DFT results

* [RuF(OH)5]²⁻ dianion in the aqueous phase, geometry: octahedral, multiplicity: 3: ωB97M-V/SMD//B3LYP-D4 with no outer waters (remark: a species may have a lower form) WBO(Ru–F) 0.40, smallest Wiberg bond order among the Ru–OH bonds 0.51, highest WBI among the Ru–OH bonds 0.62
* [RuF2(OH)2(H2O)2]⁻(aq), octahedral, spin multiplicity 2: ωB97M-V/SMD//B3LYP-D4 with no outer waters WBO(Ru–F) 0.40, Ru–hydroxido Wiberg BO 0.52, Wiberg bond index for Ru–O(aqua) 0.29